DFT results

DFT-PBEsol run on SrAsH in P21/m, (110) surface, 15.8 Å film finished: surface energy γ = 0.37 J/m2
DFT-HSE06 run on Na₂AgSbCl₆ in R3 finished: calculated largest spacing between adjacent energy levels near the Fermi level = 3.409 eV, calculated energy separation between the highest filled and lowest empty states = 3.409 eV
DFT-PBEsol run on minium (Pb₃O₄), Ca replacing Pb (Ca(Pb)) (3-fold site), sublattice concentration 1/12 finished: mean dopant–neighbour distance over the 3 closest atoms = 2.319 Å, ΔV_atom/V_atom = -9.821 %
PBEsol0 run on Sr₃Sn₂O₇ in Cmcm, In replacing Sr (In(Sr)) (5-fold site), sublattice concentration 1/6 finished: calculated largest spacing between adjacent energy levels near the Fermi level = 2.416 eV, calculated energy separation between the highest filled and lowest empty states = 0.000 eV